Calculated properties

| compound | system | functional | remark | Zr 3d5/2 core-level shift with respect to the substrate line [eV] |
|---|---|---|---|---|
| hydroxylated monoclinic ZrO2(-111), with 4.5 bridging OH per nm² | surface Zr atom (bonded to 6 O, and to O of the adsorbate; 1.6 Å below the adsorbate-free surface's top heavy atom; one of 2 alike) beside intact adsorbed acetylacetone (enol), coverage 0.75 per nm² | HSE06 ΔSCF on r2SCAN+rVV10 geometries | its lab check passed, but had no case like this; at best metastable, as a reacted form is lower; a bond of the surface opens; less sure for a transition metal in a compound | -0.24 |